First-principles data

With r2SCAN meta-GGA, we obtain for Mn<sub>2</sub>Co<sub>4</sub>GeSi (P4/mmm) a largest atomic moment of 3.21 μB, a magnetisation of 1.30 T, a size of the spin polarisation at Fermi level of 98 % and a lead of parallel spins over the best other order of 166 meV per magnetic atom.